| Compound | Space group | System | Theory | Remark | Isotropic hyperfine coupling constant of ¹⁷⁷Hf [MHz] | Axial part (A∥ − A_iso)/2 of the ¹⁷⁷Hf hyperfine tensor [MHz] |
|---|---|---|---|---|---|---|
| monoclinic HfO2 | P21/c | C on O's site next to a vacancy of O, charge +1, spin 1/2, on the O site with 4 Hf at a mean 2.20 Å and the O site with 3 Hf at a mean 2.08 Å, about C1 symmetry, nucleus: Hf with 5 O at 2.04 to 2.17 Å and 1 C at 2.16 Å, 2.16 Å from the atom with the most spin | HSE | this charge is never the stable one; the isotropic part lacks core polarization | 20.2 | 4.31 |